Computed values

A surface Hf atom (bonded to 5 O, and to Cl of the adsorbate; 1.7 Å below the adsorbate-free surface's top heavy atom) beside reacted HCl (split into Cl (on Hf) and H (on O)) on bare amorphous HfO2 (coverage 0.84 per nm²) was studied in PBEsol ΔSCF on r2SCAN+rVV10 geometries (remark: its lab check passed, but had no case like this; one small patch, and a learned potential made the glass; its calibration, in a metal, may not carry over; other products may be lower; less sure for a transition metal in a compound), where its core-level Hf 4f7/2 binding energy (from the vacuum level of the adsorbate-free surface, calibrated to one measured line) equals 21.72 eV.